DFT results

Task: estimate the HSE06-D3(BJ) on r2SCAN+rVV10 geometries result for one CO molecule on free-standing nanoporous monolayer h-BN (one six-atom ring removed, 6 rim atoms each terminated by one H) (remark: r2SCAN+rVV10 missed its lab check on the few such cases measured).
Answer: adsorption energy (in its physisorption well on the way out, negative if bound) -0.110 eV and adsorption energy (in its physisorption well on the way in, negative if bound) -0.102 eV

Task: estimate the PBE0-D3(BJ)//ωB97X-D3(BJ) result for cleavage of the ZrF3(NH3)–F bond in gas-phase ZrF4(NH3) (remark: not checked against measurements).
Answer: BDE at 0 K 6.61 eV